TASK on r2SCAN geometries predicts that hexagonal ZnO (P63mc) with Re substituting for 2.78% of the Zn atoms (1.2×10²¹ cm⁻³) (periodic array of neutral dopants, undoped r2SCAN lattice, site symmetry 1, no SOC) (remark: not checked against measurements; another form is close in energy, and other methods may prefer it) has an ε̄_d(maj) − EV of the Re d level in the conduction band, majority spin of 3.26 eV, an E_min(Re d, majority spin, CB) − E_VBM of 3.22 eV, a top of the majority-spin Re d level in the conduction band above the valence band edge of 3.42 eV, a fractional occupation of the majority-spin Re d level in the CB of 0.0 % and a localisation on the Re atom of the majority-spin Re d band in the conduction band of 57 %.